Calculated properties

Calculations on Na3SbTeSe3 [R3m] with r²SCAN+rVV10 yield a bulk modulus B_0 of 22 GPa. Calculations on Sc3AlC2OF2 [P63mc] with r²SCAN yield a bulk modulus B_0 of 113 GPa. Calculations on Zn2Co3AlS8 [P-43m] with r²SCAN yield a bulk modulus B_0 of 110 GPa. With r²SCAN, we obtain for CdFe2Te4 [Pc] a bulk modulus B_0 of 23 GPa. Calculations on YFe2IrB2 [R-3m] with r²SCAN yield a bulk modulus B_0 of 157 GPa. With r²SCAN, we obtain for aluminium selenide (Al2Se3) [Cc] a bulk modulus B_0 of 33 GPa. Calculations on B5C2 [C2] with r²SCAN yield a bulk modulus B_0 of 266 GPa. With r²SCAN, we obtain for BaCu2S2 [P21/c] a bulk modulus B_0 of 56 GPa. Calculations on BeMn3O4 [I-42m] with r²SCAN+U yield a bulk modulus B_0 of 140 GPa. Calculations on Hg3Cd4Te6I2 [P3m1] with r²SCAN yield a bulk modulus B_0 of 24 GPa. With r²SCAN+U, we obtain for NbV3O8 [C2] a bulk modulus B_0 of 202 GPa. With r²SCAN+rVV10, we obtain for Mg2(CH2O2N)(BO3) [Ama2] a bulk modulus B_0 of 51 GPa.